| Formula | Symmetry | Case | Method | Result |
|---|---|---|---|---|
| Tl$_3$AsSe$_3$ | No. 160 | uniaxially strained by +2.25% along [1$\bar{1}$00] | PBEsol | lowest Γ-point phonon frequency excluding acoustic modes (imaginary reported as negative) 20.25 cm^-1 |
| Ti2AlN | P63/mmc | -0.8% uniaxial strain along [0001] | PBEsol | average DOS within approximately ±0.2 eV of the Fermi level 0.459 states/eV per atom; energy difference ΔE with respect to the unstrained lattice 0.625 meV per atom; applied uniaxial stress (σ > 0 for tension) -2.055 GPa |
| MgFeIr | Imma | spins parallel | PBEsol | cell parameter a 4.742 Å; cell length b 5.308 Å; c 6.929 Å; crystallographic density D$_x$ 10.37 g cm⁻³; mean nearest-neighbour distance 2.570 Å |
| Ag$_3$PO$_4$ | No. 215 | - | HSE06 | theoretical band gap 1.4 eV |